1. KNbS<sub>2</sub> (P6<sub>3</sub>/mmc), carriers: electrons: a thermal average over PBEsol's bands (fitted to HSE06's) electron conductivity effective mass (HSE06) 0.511 m0
2. I<sub>2</sub>Pb (P6<sub>3</sub>/mmc), carriers: electrons: a thermal average over PBEsol's bands (fitted to HSE06's, with spin-orbit coupling) electron conductivity effective mass (HSE06) 0.813 m0